Computed values

compound & functional & work of separation [J/m2] & shortest nearest-neighbor distance across the interface [Å] & work function of Ti$_{5}$Te$_{4}$ minus that of Dy [eV] \\
\hline
Dy(10$\bar{1}$0) covered by Ti$_{5}$Te$_{4}$(110) & r2SCAN+rVV10 & 1.65 & 2.93 & 0.341 \\